First-principles data

[r²SCAN] orthorhombic Nb2SeSBr2 in Imm2, No. 44: electron occupation of the 4p subshell per bromine atom = 5.3, occupied Br 4p band center relative to the valence band maximum = -3.99 eV
[r²SCAN] trigonal UB12H12 in P31c, No. 159: electron occupation of the 1s subshell per hydrogen atom = 0.9, occupied H 1s band center relative to the valence band maximum = -7.66 eV
[r²SCAN] tetragonal LaIr2GeP in P4/nmm, No. 129: electron occupation of the 5d subshell per lanthanum atom = 2.3, occupied La 5d band centre relative to EF = -3.20 eV, electron occupation of the 4f subshell per lanthanum atom = 0.2, occupied La 4f band centre relative to EF = -2.23 eV, electron occupation of the 5d subshell per iridium atom = 7.9, occupied Ir 5d band centre relative to EF = -3.39 eV
[r²SCAN] RaSr5O6 in C2/m: electron occupation of the 2p subshell per oxygen atom = 5.4, occupied O 2p band center relative to the valence band maximum = -0.95 eV
[r²SCAN] tetragonal VNi15Al4 in P4/mmm, No. 123: electron occupation of the 3d subshell per vanadium atom = 3.9, occupied V 3d band centre relative to EF = -2.88 eV, electron occupation of the 3d subshell per nickel atom = 8.9, occupied Ni 3d band centre relative to EF = -2.11 eV, electron occupation of the 3p subshell per aluminum atom = 2.4, occupied Al 3p band centre relative to EF = -4.36 eV
[r²SCAN] rhombohedral Y6SbO12 in R-3, No. 148: electron occupation of the 4d subshell per yttrium atom = 1.2, occupied Y 4d band centre relative to EF = -2.25 eV, electron occupation of the 5s subshell per antimony atom = 0.7, occupied Sb 5s band centre relative to EF = -7.29 eV, electron occupation of the 5p subshell per antimony atom = 1.1, occupied Sb 5p band centre relative to EF = -4.18 eV
[r²SCAN] tetragonal SrMnIrAs2 in I-4m2, No. 119: electron occupation of the 3d subshell per manganese atom = 5.6, occupied Mn 3d band centre relative to EF = -3.08 eV, electron occupation of the 5d subshell per iridium atom = 8.1, occupied Ir 5d band centre relative to EF = -3.22 eV, electron occupation of the 4s subshell per arsenic atom = 1.7, occupied As 4s band centre relative to EF = -11.78 eV
[r2SCAN+U+rVV10] monoclinic CrCl3·6H2O in C2/c, No. 15: electron occupation of the 3p subshell per chlorine atom = 5.6, occupied Cl 3p band center relative to the valence band maximum = -1.34 eV